* SrZn2Sn2 (space group P21/m): DFT (PBEsol) formation energy from the elements -0.39 eV/atom
* Ti3Al (space group Pm-3n), on the lattice of V3Al: DFT (PBEsol) N(E) within ~0.2 eV of EF 1.161 states/eV per atom
* CaPb2S3 (space group P-3m1): WC (remark: without LO-TO splitting) highest-frequency Γ mode without LO–TO splitting 265 cm-1
* ZrAuGa (space group P63/mmc): r2SCAN meta-GGA density ρ 10.91 g cm⁻³, average nearest-neighbour interatomic distance 2.725 angstrom, length of lattice vector a 4.462 angstrom, c-axis lattice parameter 6.320 angstrom, average distance from the Au site to its 3 nearest neighbors 2.576 angstrom
* CoCrS2Br2, sheet, +2% uniaxial strain along a shortest lattice vector, other dimensions held: HSE06 hybrid DFT ionization potential 6.65 eV
* Ba2SrAu3In9 (space group Fmm2): r2SCAN meta-GGA length of lattice vector a 6.729 angstrom, unit cell dimension b 20.13 angstrom, c-axis lattice parameter 12.14 angstrom, density ρ 8.025 g cm⁻³, average nearest-neighbour interatomic distance 2.935 angstrom
* Nb2CSe2 (space group R-3m), -2% biaxial strain in the (0001) plane: OFR2 (remark: doubtful: the average over energy may be far from the value at the Fermi level itself, and can even change the other way) N(E) within ~0.2 eV of EF 0.212 states/eV per atom
* BTe (space group Fmm2): r2SCAN+rVV10 strong-absorption onset (α = 10 μm⁻¹) 3.127 eV, spectral reflectance at 589 nm 27.69 %, index of refraction at 589 nm 3.221, optical extinction coefficient at a wavelength of 589 nm 0.000, index of refraction at 193 nm 1.841, optical extinction coefficient at a wavelength of 193 nm 2.690
* Fe5CoRh2 (space group P42/mmc): DFT (PBEsol) N(E) within ~0.4 eV of EF 0.810 states/eV per atom, spin polarization P close to the Fermi level -42.15 %, Voigt–Reuss–Hill shear modulus 98.38 GPa, Young's modulus (Voigt–Reuss–Hill average) 256.4 GPa, max. Γ phonon freq. (computed cell) 308.2 cm-1, maximum local spin moment 2.936 Bohr magnetons
* ErMoN2 (space group R-3m): PBEsol+SOC (remark: not the ground state) N(E) within ~0.2 eV of EF 1.362 states/eV per atom, maximum local spin moment 2.379 Bohr magnetons, max. abs. orbital moment on a single atom 2.928 Bohr magnetons
* MgV4Co5 (space group P4/mmm): optB88-vdW calculated band-gap energy 0.00 eV
* SrAu2SnSe4 (space group I222), at 2 GPa: revPBE0 calculated band-gap energy 1.97 eV